DFT results

zirconium sulfide Zr₃S₄ (Cmmm)
functional: r2SCAN
density: 4.84 g/cm³
energy above competing phases: 54 meV/atom
cohesive energy: 5.94 eV/atom
states at Fermi level: 0.48 per eV per atom

magnesium manganese titanium nitride Mg₃Mn₂Ti₅N₁₀ (Cm)
functional: r2SCAN
density: 4.88 g/cm³
energy above competing phases: 13 meV/atom
cohesive energy: 5.58 eV/atom
states at Fermi level: 0.19 per eV per atom

TiVO4(OH) (P-1)
functional: r²SCAN+U+rVV10
density: 4.00 g/cm³
energy above competing phases: 37 meV/atom

BiSb₃Te₆ (R3̄m)
functional: r²SCAN+D4
density: 6.60 g/cm³
energy above competing phases: -4 meV/atom

TlGa19As20 (I-4)
functional: r²SCANh
density: 5.49 g/cm³
energy above competing phases: 9 meV/atom

SnKSiP₂ (C2/m)
functional: r²SCAN+rVV10
density: 3.01 g/cm³
energy above competing phases: 36 meV/atom
cohesive energy: 3.63 eV/atom

Be2Si2As3P (C2)
functional: r2SCAN
density: 3.73 g/cm³
energy above competing phases: 4 meV/atom
cohesive energy: 3.94 eV/atom

nickel silicide Ni₃Si₂ (Cmcm)
functional: r2SCAN
density: 6.94 g/cm³
energy above competing phases: 3 meV/atom
cohesive energy: 5.16 eV/atom
states at Fermi level: 0.29 per eV per atom
experiment: Ni3Si2 (orthorhombic, Cmc21): density = 6.75 g/cm³

Li-Rh-Pt-Al compound Li₉RhPt₆Al₂₀ (C2/m)
functional: BEEF-vdW
density: 6.00 g/cm³
energy above competing phases: 8 meV/atom
states at Fermi level: 0.15 per eV per atom

Be₄ZnSe₄S (P2₁)
functional: r²SCAN+rVV10
density: 4.28 g/cm³
cohesive energy: 4.06 eV/atom

Al₄GeO₈ (F4̄3m)
functional: r2SCAN
density: 4.12 g/cm³
energy above competing phases: 243 meV/atom
cohesive energy: 5.88 eV/atom
experiment: Al4GeO8 (phase not stated): density = 3.63 g/cm³

cesium nickel nitride CsNi₂₀N₄ (Cmmm)
functional: r2SCAN
density: 6.93 g/cm³
energy above competing phases: 80 meV/atom
cohesive energy: 4.47 eV/atom
states at Fermi level: 0.59 per eV per atom